First-principles data

formula & symmetry & system & theory & result \\
\hline
SrF$_{2}$ surface with (111) orientation & - & top Sr atom (originally bonded to 7 F) carrying 2 CH3 (the surface has 2 F fewer), 1.29 nm² cell & r2SCAN+rVV10 & Bader charge of the Sr atom 1.68 e; total Bader charge of the ligands -1.59 e; outward displacement of the Sr atom 0.01 Å; length of the Sr atom's shortest bond to the surface 2.47 Å; number of the Sr atom's remaining bonds to the surface 5 \\
zinc-blende aluminum arsenide & No. 216 & Sr$_{Al}$ center & r2SCAN & Bader charge of the Sr atom (defect charge +1) 1.40 e; Bader charge of the Sr atom (defect charge -1) 1.37 e \\
indium gallium zinc oxide & No. 160 & Sr$_{Ga}$ center & r2SCAN & Bader charge of the Sr atom (defect charge -1) 1.54 e \\
rhombohedral barium titanate & - & Sr$_{Ti}$ center & r2SCAN & Bader charge of the Sr atom (defect charge -2) 1.53 e \\